NaCl-type ThS, compare: mixture by LDA against the same mixture relaxed again → LDA decomposition energy (compound minus competing-phase mixture) -189 meV per atom
Zr2ON2 (space group C2/m, #12) by DFT-r2SCAN → atomic volume 12.2 Å3/atom
Ruddlesden-Popper Sr3Cr2O7 by DFT-HSE06 → calculated electronic band gap 0.00 eV
cobalt niobium sulfide CoNb3S6 (space group P6_322, #182) by DFT-r2SCAN → G-modulus 62 GPa, modulus of elasticity 151 GPa
lithium niobium oxide LiNb2O5 (space group P1, #1) by DFT-HSE06 → calculated direct gap Eg^dir 1.77 eV, bandgap calculated with spin–orbit coupling (SOC) 1.77 eV
orthorhombic SiP (space group Cmc21), scheme: MBD, parts: layers by HSE06+MBD (on r²SCAN+rVV10's structures) → HSE06+MBD exfoliation energy 13.6 meV/Å^2
ordered ScIn0.5Al0.5 (space group Fm-3m, #225) by DFT-r2SCAN → atomic volume 20.8 Å3/atom
spinel CoCr2O4 by r²SCAN+U → largest local moment 2.48 μB, saturation magnetisation μ_0M_s 0.48 T, energy gain of the FM state over the most stable alternative spin configuration -50 meV per magnetic atom; vs lab value: saturation moment per atom 0.0257 μB (spinel, 0 K)